| Formula | Space group | Functional | RPA interlayer binding energy [meV Å⁻²] |
|---|---|---|---|
| Bi2GeS4 | #166 | the RPA on parting layers (on PBEsol's orbitals, with r2SCAN+rVV10's spacing and relaxation) | 18.4 |